Formula  Space group  Case  Functional  Remark  Result  observed
cubic RuScAu2O6  Pn-3  -  r2SCAN  -  formation energy per atom -1.3 eV per atom  -
Chevrel phase Mo6CaS8  -  -  PBEsol+DMFT at 600 K with a fixed double counting, paramagnetic  -  DMFT bandgap Eg in the PM phase 0.0 eV; DMFT mass enhancement 1.13; Sommerfeld coefficient γ per formula unit from DMFT 28.8 mJ/(mol K²); largest instantaneous local magnetic moment along one axis from DMFT 1.72 μ_B; largest persistent on-site moment along one axis in the paramagnetic DMFT solution 0.18 μ_B  band gap = 0 eV (Chevrel phase, a metal, no gap)
Ir2WO6  Pna21  -  B3LYP  -  net magnetic moment μ 0.0 μ_B/atom  -
orthorhombic Hg2PbF6  Cmce  -  r2SCAN  -  ρ 8.68 g/cc; cohesive energy 2.90 eV per atom  -
monoclinic Zr3Fe3Mn2Y4Sr4O24 (111)  Cc  -  r2SCAN  may be polar  specific surface energy 1.3 J/m2  -
Cu2Be  Fm-3m  -  r2SCAN  -  mean atomic volume 10 Å³ per atom  -
tetragonal Au3Ir2  P4/nmm  -  PBEsol  -  ρ 20.55 g/cc; DOS at EF 0.54 per eV per atom  -
orthorhombic Y2Sr3Si3  Pnma  -  r2SCAN  -  mean atomic volume 30 Å³ per atom  -
monoclinic diarsenic trioxide  P2_1  -  HSE06+D3  -  calculated band gap 4.6 eV  As2O3 (phase not stated): band gap = 4.0 eV
SiS2  R-3m  -  vdW-DF-cx  -  net magnetic moment μ 0.0 μ_B/atom  -
monoclinic Y2La3Si5  C2/m  -  r2SCAN  -  mean atomic volume 24 Å³ per atom  -
InAlO3  P21/c  -  r2SCAN+rVV10  -  ρ 6.01 g/cc; cohesive energy 5.52 eV per atom  -
CaHf(BO3)2  R3  -  PBE0  -  calculated Eg (direct) 7.70 eV; calculated SOC-corrected band gap 7.68 eV; ρ 4.89 g/cc; ΔE vs. competing phases 11 meV per atom  -
monoclinic SnFeLaO5  P2_1  -  r2SCAN+U+rVV10  -  formation energy per atom -2.5 eV per atom  -
orthorhombic Al2CaKF9  C222_1  -  r2SCAN  -  formation energy per atom -3.9 eV per atom  -
monoclinic SiB12C2  Cm  -  r2SCAN  -  K0 231 GPa  -
triclinic AlSeF7  P1  ISPIN = 1  r2SCAN  -  formation energy per atom -2.7 eV per atom  -
Sr2Y2Se5  C2/m  -  r2SCAN  -  formation energy per atom -2.3 eV per atom  -
LiMnP  R-3m  -  r2SCAN  -  site magnetic moment (max.) 3.88 μ_B; μ_0M_s 0.00 T; min(E_non-FM) − EFM -400 meV per magnetic atom  -
monoclinic Zn2OSe  P2_1  ISPIN = 1  r2SCAN+rVV10  -  mean atomic volume 17 Å³ per atom  -
Hf2Ni5N  Pm  -  the learned potential PET-OMATPES, at its own relaxed structure and not DFT's  -  V0 (MLIP-relaxed structure) 11.96 Å³ per atom; formation energy from a machine learning potential at its own optimized geometries -0.680 eV per atom; energy relative to competing phases from a machine-learning potential at its own optimized geometries 74 meV per atom  -
Ti5SnTe3  Cm  -  PBEsol  -  formation energy per atom -0.6 eV per atom  -
tetragonal ScAuPbO5  P42_12  ISPIN = 1  r2SCAN+rVV10  -  mean atomic volume 12 Å³ per atom  -
triclinic Cu15O20As2  P-1  -  r2SCAN  -  mean atomic volume 11 Å³ per atom  -
trigonal NbInTe3  P3  -  r2SCAN+rVV10  the magnetic order is undecided  site magnetic moment (max.) 0.62 μ_B; μ_0M_s 0.05 T; abs(P(EF)) 22 %; min(E_non-FM) − EFM 0.0 meV per magnetic atom  -
monoclinic Al2Ag3La3  P2_1/m  -  r2SCAN  -  ρ 6.55 g/cc; ΔE vs. competing phases 17 meV per atom; cohesive energy 3.83 eV per atom; DOS at EF 0.52 per eV per atom  -
monoclinic Sc2PdO4  P2/c  -  r2SCAN  -  mean atomic volume 13 Å³ per atom  -
monoclinic Ru3Ge2  P2_1/m  -  r2SCAN  -  mean atomic volume 14 Å³ per atom  -
orthorhombic Al2CaSiC3  Pnma  -  r2SCAN  -  formation energy per atom -0.2 eV per atom  -
AgSbSe  Pbca  -  r2SCAN+rVV10  -  ρ 6.66 g/cc; ΔE vs. competing phases 56 meV per atom; cohesive energy 2.99 eV per atom  -
monoclinic ScNiMgO4  P2/c  -  the learned potential PET-OMATPES, at its own relaxed structure and not DFT's  -  V0 (MLIP-relaxed structure) 10.75 Å³ per atom; formation energy from a machine learning potential at its own optimized geometries -2.390 eV per atom; energy relative to competing phases from a machine-learning potential at its own optimized geometries 215 meV per atom  -
Pt3CTe  Pm  -  r2SCAN+rVV10  -  mean atomic volume 18 Å³ per atom  -